Crystal & Space group & Case & Theory & Remark & Result \\
\hline
InAl$_3$SbAs$_3$ & P3m1 & - & PET-MAD-S 1.6 (machine-learned potential) & - & bulk modulus 61 GPa \\
HgZn$_2$SSe$_2$ & P3m1 & - & PBEsol+D3 & - & volume 23.2 Å³/atom \\
GaAl$_2$B$_2$N$_5$ & Imm2 & - & DFT (PBEsol) & - & shear modulus (Hill average) 160.5 GPa; Young's modulus (Hill average) 396.1 GPa; Poisson's ratio (Hill average) 0.234; Vickers hardness (empirical estimate) 24.24 GPa; longitudinal speed of sound in a polycrystal 10.55 km/s \\
ThTeF$_2$ & Pmmn & ε_[001] = -1.6%, uniaxial & PET-OMat-S (machine-learned potential) & without LO-TO splitting & highest zone-center phonon frequency 367 cm-1 \\
Ti$_6$CoSe$_2$ & P-62m & - & MACE-MPA-0 (machine-learned potential) & - & volume 15.5 Å³/atom \\
Co2NiSi3P6 & C2 & +2.4% biaxial strain in the (010) plane, other dimensions held & r2SCAN meta-GGA & - & mean distance to the nearest neighbour 2.216 Å; shortest distance from Ni to its first shell of neighbours 2.224 Å; longest distance from Ni to its first shell of neighbours 2.225 Å \\
MoB & I4$_1$/amd & -0.8% (100) biaxial strain & r2SCAN meta-GGA & without LO-TO splitting & highest zone-center phonon frequency 687 cm-1 \\
GeSi$_{13}$ & R3m & - & DFT (PBEsol) & - & theoretical smallest direct gap 1.354 eV \\
La4Zr & R-3m & at 2 GPa & DFT (PBEsol) & without LO-TO splitting & highest zone-center phonon frequency 131 cm-1 \\
Mg$_3$Au$_2$Cu & Cmmm & - & HSE06 hybrid DFT & - & volume 17.1 Å³/atom \\
Na2MgZrS4 & P2/m & - & r2SCAN meta-GGA & - & hole mass (harmonic mean over directions) 0.703 m_e \\
Lu6In2O & Fm-3m & - & DFT-LDA & - & density of states within about 0.2 eV of the Fermi level 0.782 states/eV per atom \\